Simulation summary

compound & case & theory & remark & E(products) − E(reactants) per O replaced by 2 Cl when the clean slab reacts with HCl and liberates H$_2$O [eV] & ionisation energy change ΔIE from the bare film (bulk band-edge reference, two-face average) [eV] \\
\hline
a free-standing (100) film of 6 cation layers cut from antipolar orthorhombic (Pbca) ZrO2 & indexed on a 10.1 × 5.3 × 5.1 Å cell, with 1 × (O replaced by 2 Cl) on each face per 27 Å² cell & r2SCAN+rVV10 & not checked against measurements; the bare film is only metastable & -1.701 & 1.26 \\